PBEsol run on NiAu2(001) surface (#12), 6.7 Å film finished: γ_surf = 1.25 J/m^2
r2SCAN run on ordered HgS0.5Te0.5(110) surface (#122), 4.4 Å film finished: γ_surf = 0.13 J/m^2
EAM (force field) run on Ti2Co2Pd(100) surface (#127), 6.7 Å film finished: γ_surf = 1.59 J/m^2
HSE06 run on NiCuAl(001) surface (#63), 3.8 Å film (remark: doubtful: it includes the strain energy of another functional's geometry) finished: γ_surf = 1.93 J/m^2
WC run on Ga3PAs2(110) surface (#20), 10.6 Å film (remark: doubtful: it includes the strain energy of another functional's geometry) finished: γ_surf = 1.03 J/m^2
vdW-DF2 run on La5Sn2Ge(010) surface (#55), 19.0 Å film (remark: doubtful: it includes the strain energy of another functional's geometry) finished: γ_surf = 0.97 J/m^2
PBEsol run on ZrIrCu(100) surface (#63), 8.4 Å film finished: γ_surf = 2.22 J/m^2
PBEsol run on AgIBr2(100) surface (#12), 11.0 Å film finished: γ_surf = 0.09 J/m^2
r2SCAN run on Ti6In2N (Fm-3m), (111) surface, 4.8 Å film finished: γ_surf = 1.83 J/m^2
PBEsol run on CsMgBr3 (P63/mmc), (10-10) surface, 13.1 Å film finished: γ_surf = 0.09 J/m^2
HSE12s run on LiCl (lithium chloride) (#194), (10-10) surface plane, 12.3 Å film (remark: doubtful: it includes the strain energy of another functional's geometry) finished: γ_surf = 0.26 J/m^2
r2SCAN run on Ir3Rh5 (P4/mmm), (110) surface, 9.5 Å film finished: γ_surf = 2.87 J/m^2
HSE06 run on Ti3W2Zn (P4/mmm), (110) surface, 4.5 Å film (remark: doubtful: it includes the strain energy of another functional's geometry) finished: γ_surf = 2.46 J/m^2
PET-MAD-S 1.6 (machine-learned potential) run on Nb4ZnSnC2 (P-6m2), (11-20) surface, 7.9 Å film finished: γ_surf = 2.28 J/m^2
r2SCAN run on Cs2SrZn2S4(010) surface (#12), 6.1 Å film finished: γ_surf = 0.56 J/m^2
WC run on RbHgBr3(110) surface (#12), 8.3 Å film (remark: doubtful: it includes the strain energy of another functional's geometry) finished: γ_surf = 0.06 J/m^2